DFT results

At the r2SCAN+rVV10//rev-vdW-DF2 level, scission of surface-bound CH3CO into surface-bound CH3 and CO on Ru(0001) (remark: not checked against measurements) shows a ΔrE for separately adsorbed species of -0.80 eV. At the rev-vdW-DF2 level, CO2* decomposition into CO* and O* on rhodium (111) precovered with 9.9 CO nm⁻² (surface cell area 1.01 nm²) (remark: not checked against measurements) shows a ΔrE for separately adsorbed species of 0.30 eV.